First-principles data

PET-OMAD-S (machine-learned potential) predicts that In<sub>2</sub>AlPAs<sub>2</sub> (space group I-4m2) has a cell volume per atom of 25 Å³ per atom.
AM05 gives Sr<sub>2</sub>NiCuP<sub>2</sub>(11-20) surface (space group P-6m2) (5.9 Å thick) (remark: doubtful: it includes the strain energy of another functional's geometry) a specific surface energy of 1.2 J m⁻².
PBEsol predicts that the point defect V<sub>Zr</sub><sup>0</sup> (site 2 of 2) in Pb<sub>3</sub>Zr<sub>2</sub>TiO<sub>9</sub> (space group P3m1) (30-atom cell, μ<sub>i</sub> = μ<sub>i</sub>(pure element)) has an E<sub>f</sub> of 15.3 eV.
MACE-MPA-0 (machine-learned potential) predicts that Ga<sub>4</sub>GeSb<sub>2</sub>Te(100) surface (space group I-42m) (6.0 Å thick) has a specific surface energy of 0.5 J m⁻².